{"compound": "Ge DB with Ge_2O backbonding near the GeO2/Ge(001) interface", "system": "0.9 Å into the Ge from interface 1, total charge 0, reaction: Ge-H → bare Ge + H in a nearby bond", "method": "RPBE + transition-state theory with a kT/h prefactor", "remark": "one path at one site in one model; more than one step, with one saddle converged; not checked against measurements", "base-10 logarithm of the zero-point-corrected forward rate in s⁻¹ at 125 °C": -6.6, "base-10 logarithm of the zero-point-corrected forward rate in s⁻¹ at 400 °C": 1.6, "log10 kr (s⁻¹, ZPE-corrected, T = 125 °C)": 6.1, "log10 kr (s⁻¹, ZPE-corrected, T = 400 °C)": 9.1}
{"compound": "silicon dangling bond backed by two Si and one O near the interface of SiO2 on Si0.75Ge0.25(001) biaxially strained to Si", "system": "0.7 Å into the Si0.75Ge0.25 from interface 2, total charge 0, reaction: Si-H → bare Si + H on a nearby anion", "method": "HISS + transition-state theory with a kT/h prefactor", "remark": "one path at one site in one model; the same calculation in HSE06 missed its lab check", "base-10 logarithm of the zero-point-corrected forward rate in s⁻¹ at 125 °C": -30.4, "base-10 logarithm of the zero-point-corrected forward rate in s⁻¹ at 400 °C": -12.5, "log10 kr (s⁻¹, ZPE-corrected, T = 125 °C)": 5.5, "log10 kr (s⁻¹, ZPE-corrected, T = 400 °C)": 8.8}
{"compound": "•Ga≡N3 defect near the interface of SiO2 on polar-face GaN", "system": "0.7 Å into the GaN from interface 1, the Ga face, (0001), of GaN against SiO2, total charge 0, reaction: Ga-H → bare Ga + H on a nearby anion", "method": "RPBE + transition-state theory with a kT/h prefactor", "remark": "one path at one site in one model; not checked against measurements", "base-10 logarithm of the zero-point-corrected forward rate in s⁻¹ at 125 °C": -4.5, "base-10 logarithm of the zero-point-corrected forward rate in s⁻¹ at 400 °C": 2.8}
{"compound": "silicon dangling bond with two O back-bonds and one Si back-bond near the SiO2/Si(110) interface", "system": "1.4 Å into the amorphous SiO2 from interface 1, total charge 0, reaction: Si-H + H2O → Si-OH + H2", "method": "HISS + transition-state theory with a kT/h prefactor", "remark": "one path at one site in one model; not checked against measurements", "base-10 logarithm of the zero-point-corrected forward rate in s⁻¹ at 125 °C": -8.9, "base-10 logarithm of the zero-point-corrected forward rate in s⁻¹ at 400 °C": 0.2}
{"compound": "normal Hf-O bond near the interface of a-HfO2 on a-In3GaZn2O8", "system": "0.8 Å into the amorphous HfO2 from interface 1, total charge 0, reaction: Hf-O + H2 → Hf-H + H-O", "method": "r2SCAN+rVV10 + transition-state theory with a kT/h prefactor", "remark": "one path at one site in one model; not checked against measurements", "base-10 logarithm of the zero-point-corrected forward rate in s⁻¹ at 125 °C": 6.9, "base-10 logarithm of the zero-point-corrected forward rate in s⁻¹ at 400 °C": 9.6, "log10 kr (s⁻¹, ZPE-corrected, T = 125 °C)": 8.8, "log10 kr (s⁻¹, ZPE-corrected, T = 400 °C)": 10.7}
{"compound": "O-vacancy defect near the interface between Si4O5N2 and Si(001)", "system": "4.7 Å into the amorphous Si4O5N2 from interface 1, total charge +1, reaction: among the atoms of Si-H-Si, a step that breaks Si-H and forms N-H", "method": "r2SCAN + transition-state theory with a kT/h prefactor", "remark": "one path at one site in one model; a more direct path may be much lower; not checked against measurements", "base-10 logarithm of the zero-point-corrected forward rate in s⁻¹ at 125 °C": -22.3, "base-10 logarithm of the zero-point-corrected forward rate in s⁻¹ at 400 °C": -7.7}
{"compound": "O-vacancy defect near the interface between Al2O3 and Si(001)", "system": "1.4 Å into the amorphous Al2O3 from interface 1, the upper (001) face of Si against Al2O3, total charge +1, reaction: H in the O vacancy → the vacancy + H on a nearby anion", "method": "r2SCAN + transition-state theory with a kT/h prefactor", "remark": "one path at one site in one model; not checked against measurements", "base-10 logarithm of the zero-point-corrected forward rate in s⁻¹ at 125 °C": -19.4, "base-10 logarithm of the zero-point-corrected forward rate in s⁻¹ at 400 °C": -6.0}
{"compound": "normal Hf-O bond near the interface of a-HfO2 on a-InGa3Zn2O8", "system": "1.6 Å into the amorphous HfO2 from interface 2, total charge 0, reaction: Hf-O + H2 → Hf-H + H-O", "method": "HISS + transition-state theory with a kT/h prefactor", "remark": "one path at one site in one model; not checked against measurements", "base-10 logarithm of the zero-point-corrected forward rate in s⁻¹ at 125 °C": 1.6, "base-10 logarithm of the zero-point-corrected forward rate in s⁻¹ at 400 °C": 6.4, "log10 kr (s⁻¹, ZPE-corrected, T = 125 °C)": 9.2, "log10 kr (s⁻¹, ZPE-corrected, T = 400 °C)": 11.0}